{"compound": "α-cristobalite SiO2(101) slab with 4.9 single Si–OH groups per square nanometer of surface", "system": "reaction O-Zr(C5H5)(NMe2)2* + OH → O-Zr(C5H5)(NMe2)(NMeCH2)* + H2O (hydrogen abstraction by a radical; following O-H* + ZrCp(NMe2)3 → O-Zr(C5H5)(NMe2)2* + HNMe2; the grafted Zr is bonded to one O of the surface), computational cell spanning 1.63 nm^2", "method": "r2SCAN+rVV10", "outward dipole of the supercell after the reaction and removal of any gaseous by-product, minus that of the pre-reaction surface [e Å]": -0.03}
{"compound": "2×1-reconstructed silicon (100) surface with each dimer capped by one OH and one H, every OH at the same end along the row", "system": "reaction O-H* + O-GaMe2* → (O)2GaMe* + CH4 (later ligand exchange; following O-H* + GaMe3 → O-GaMe2* + CH4; the grafted Ga is bonded to one O and one OH of the surface), computational cell spanning 1.18 nm^2", "method": "r2SCAN+rVV10", "transition-state shift in the cell's outward dipole with respect to the surface before the reaction step [e Å]": 0.16, "Hirshfeld atomic charge q of the O reaction center at the transition state [e]": -0.29, "Hirshfeld atomic charge q of the H reaction center at the transition state [e]": 0.08, "Hirshfeld atomic charge q of the Ga reaction center at the transition state [e]": 0.52, "Hirshfeld atomic charge q of the C reaction center at the transition state [e]": -0.20, "outward dipole of the supercell after the reaction and removal of any gaseous by-product, minus that of the pre-reaction surface [e Å]": 0.14}
{"compound": "β-Si3N4(0001) (F: 6.0 nm⁻², NH: 6.0 nm⁻²)", "system": "etch step (*N)2SiF2 + HCl(g) → (*N)SiClF2 + *NH (HCl breaking the Si-N back bond; once the site has reacted with 1 HF; the site also has a dative bond to *NH2), lateral cell size: 1.50 nm²", "method": "r2SCAN+rVV10", "remark": "other bonds change too", "dipole change Δμ per cell along the outward surface normal (adsorbed-product state minus starting surface) [e Å]": 0.05}
{"compound": "F-covered Ge(111) with one adatom bound to each topmost Ge", "system": "etch step (*Ge)GeF3 + H2O(g) → *GeH + GeF3(OH)(g) (H2O breaking the last Ge-Ge back bond; once the site has reacted with 2 F2), lateral cell size: 1.25 nm²", "method": "r2SCAN+rVV10", "remark": "an adsorbed atom starts beneath the surface; may include the relief of strain in an etched pit; other bonds change too", "Δμ⊥ per cell (outward positive, post-step minus pre-step surface, any gas product gone) [e Å]": 0.16}